Co(0001) (clean surface), surface Co atom (bonded to 9 Co, and to B and Cl of the adsorbate; 0.1 Å above the adsorbate-free surface's top heavy atom; one of 3 alike) beside the adsorbed product of the step BCl3 → BCl2* + Cl*, surface coverage 1.19 nm⁻² | PBEsol ΔSCF on r2SCAN+rVV10 geometries (remark: its lab check passed, but had no case like this; the product may have lower forms; about the mean of a spin-split line) | core-level Co 2p3/2 binding-energy shift (relative to the substrate's own line): -0.08 eV